ThMn$_{4}$Al$_{8}$ in I4/mmm, no. 139 | DFT-r2SCAN | formation energy per atom -0.35 eV atom⁻¹
Sr2In3Ga in Cm | DFT-r2SCAN | formation energy per atom -0.57 eV atom⁻¹
K$_{3}$Pr$_{2}$TmTe$_{6}$ in C2/m, no. 12 | r²SCAN+rVV10 | formation energy per atom -1.65 eV atom⁻¹
SrCaYBiO$_{6}$ in P-4n2, no. 118 | DFT-r2SCAN | formation energy per atom -2.60 eV atom⁻¹
ScTaP in Pnma, no. 62 | DFT-r2SCAN | formation energy per atom -1.08 eV atom⁻¹
Tl$_{2}$MnCl$_{4}$ in P2$_{1}$/m, no. 11 | r²SCAN+U+rVV10 | formation energy per atom -1.33 eV atom⁻¹
SrNiSn$_{2}$Ge in I4mm, no. 107 | DFT-r2SCAN | formation energy per atom -0.45 eV atom⁻¹
AgAuIn2Se4 in I-42m | r²SCAN+rVV10 | formation energy per atom -0.41 eV atom⁻¹
V$_{3}$Rh$_{4}$Cu in Pmma, no. 51 | DFT-r2SCAN | formation energy per atom -0.35 eV atom⁻¹
Ag2Al3 in P-1 | DFT-r2SCAN | formation energy per atom 0.02 eV atom⁻¹
ordered BaTe$_{0.5}$S$_{0.5}$ in P6$_{3}$/mmc, no. 194 | r²SCAN+rVV10 | formation energy per atom -2.22 eV atom⁻¹
Ba13Ca3 in Amm2 | DFT-r2SCAN | formation energy per atom -0.03 eV atom⁻¹